First-principles data

Formula; System; Theory; Remark; Result
baddeleyite-type hafnium(IV) oxide; nearest-neighbor Y_Hf–W_Hf pair, charge -1, spin 1, about C1 symmetry, nucleus: W with 7 O at 1.99 to 2.19 Å, part of the defect and with the most spin; hybrid DFT (HSE06); "transition-metal guests' couplings missed their lab check; much of the isotropic part may be the PAW potential's error; the PAW potential made test molecules' isotropic parts too large; the orbital term is left out, and may be large; the isotropic part lacks core polarization; in a test radical the isotropic part was over 25% off the all-electron value"; isotropic ¹⁸³W hyperfine coupling a -179 MHz
c-ZnS:Ga (F-43m) with Ga_Zn on 6.25% of Zn sites, 1.6×10²¹ cm⁻³; periodic array of neutral dopants, at the undoped r2SCAN lattice, no spin-orbit coupling; LAK on r2SCAN geometries; not checked against measurements; "band velocity relative to the undoped band's (corrected for the array's band folding, conduction band, at the level that one electron per dopant would reach) 0.94; spectral weight kept by the unfolded band (conduction band, at the level that one electron per dopant would reach) 78 %; share of the band on Ga (conduction band, at the level that one electron per dopant would reach) 2.4 %; share of the band on the replaced atom before doping (conduction band, at the level that one electron per dopant would reach) 3.0 %"